Simulation summary

Crystal  Symmetry  Case  Method  Remark  Result
Pt₅P₂  C2/c, No. 15  (001) slab, 7.3 Å thick  GGA-PBEsol  -  density of states within about 0.2 eV of the Fermi level 0.527 states/eV per atom
FeSn₄  P4/mcc, No. 124  -  HSE  doubtful: it includes the strain energy of another functional's geometry  formation energy 0.3 eV/atom
Pb3Sn2S2Te3  Cm  In substituting for Sn (next to 3 S and 3 Te), 1 in 6  GGA-PBEsol  -  calculated gap between filled and empty levels 0.000 eV
Ga₃PAs₂  C2, No. 5  -  r²SCAN  -  calculated smallest direct gap 1.381 eV
ordered Sn₀.₁₂₅Ge₀.₈₇₅Se₀.₈₇₅Te₀.₁₂₅  Pm, No. 6  neutral Cu interstitial (Cuᵢ), 32-atom simulation cell  rVV10  -  calculated widest gap near the Fermi level 0.541 eV; calculated gap between filled and empty levels 0.000 eV
Sc₂Co₂Zn  -  (100) slab, thickness t ≈ 10 Å (ordered-cell indices)  vdW-DF-cx  -  density of states within about 0.2 eV of the Fermi level 0.732 states/eV per atom
MnP-type PtGe  Pnma  (110) surface, 9.4 Å film  HSE03  -  density of states within about 0.2 eV of the Fermi level 0.350 states/eV per atom
Ba₃Fe₂InO₉  P3̄m1, No. 164  neutral Ba vacancy defect (Vac_Ba) (site 1 of 2), 30-atom simulation cell  PBEsol+DMFT  -  largest lasting moment of a d shell in the paramagnet 3.125 μB; largest instantaneous moment of a d shell 3.361 μB
CaAuIn  Pnma, No. 62  (100) slab, 10.9 Å thick  r²SCAN  -  density of states within about 0.2 eV of the Fermi level 0.498 states/eV per atom
FeAuSb₄  P2₁/c, No. 14  (001) slab, 12.9 Å thick  r²SCAN  -  density of states within about 0.2 eV of the Fermi level 0.396 states/eV per atom
Fe₂CoPt₅Ni₄  P1, No. 1  -  GGA-PBEsol  -  net magnetic moment 1.0 μB/atom
TaW5Mo  Fmm2  (100) surface, 7.9 Å film  HSE  -  density of states within about 0.2 eV of the Fermi level 0.613 states/eV per atom
Ti₃Ir₂NiGa₃  P6̄2m, No. 189  (101̄0) slab, 6.1 Å thick  r2SCAN+rVV10  -  work function 4.5 eV
ordered In₀.₅Al₁.₅NP  Pm, No. 6  Si incorporated on the In sublattice (Si_In), 1-in-4 replacement  GGA-PBEsol  -  substitution energy -0.7 eV
Pb₃Sn₂STe₄  R3m, No. 160  (112̄0) slab, 8.9 Å thick  vdW-DF2  -  electron affinity 4.1 eV
Ta2GaC MAX phase  P63/mmc  Sb substituting for Ga, 1 in 8  HSE  doubtful  substitution energy 1.2 eV
CaBiO3  R3  Na substituting for Ca (site 2 of 2), 25% Na  GGA-PBEsol  doubtful: the moment doesn't fit the electron count, so bands are partly filled on this k-mesh  net spin moment of the cell 0.875 μB; largest spin moment on one atom 0.137 μB
LiAuS2  C2/m  (100) surface, 13.4 Å film  SCAN  -  ionization energy 6.2 eV
CdIn₂O₄ (cadmium indate)  I4₁/amd, No. 141  Ru incorporated on the In sublattice (Ru_In), 1-in-8 replacement  TASK  -  net spin moment of the cell 1.058 μB; largest spin moment on one atom 0.932 μB
PtAu₄Ag₄  I4/mmm, No. 139  (001) slab, 8.2 Å thick  PET-OMAD-S (machine-learned potential)  -  surface energy 1.3 J/m2
CsCaSbCl₆  P312, No. 149  (112̄0) slab, 3.5 Å thick  BLYP  -  ionization energy 6.5 eV
Ag3SiTe4  Pmn21  -  HSE03  -  calculated band gap 0.0 eV
Y₂Sc₂GaN₅  R3m, No. 160  Mn incorporated on the Sc sublattice (Mn_Sc) (site 2 of 2), 1-in-6 replacement  r²SCAN  -  net spin moment of the cell 4 μB; largest spin moment on one atom 3.603 μB
Zr3Pt2PdZn3  P-62m  (10-10) surface, 18.6 Å film  DFT-LDA  doubtful: it includes the strain energy of another functional's geometry  surface energy 2.5 J/m2